Simulation summary

r²SCAN predicts that Magnéli phase V$_{8}$O$_{15}$ (+0.75% strain applied along the [010] axis) has a net magnetic moment μ of 0.43 μ_B/atom.
GGA-PBEsol gives CuGdSTe (space group R$\bar{3}$m, rhombohedral) (+0.5% strain applied along the [0001] axis) (remark: doubtful) an electron effective mass m* of 7.32 m₀.
r²SCAN predicts that YWN3 (space group Pmc21) has a 50th-percentile optical transition energy of 5.591 eV.
r²SCAN predicts that CrGa (space group Pm-3m) has a density of states N(E) averaged over approximately E$_{F}$ ± 0.4 eV of 0.357 states/eV per atom and a max. atomic spin moment m$_{s}$ of 3.659 Bohr magnetons.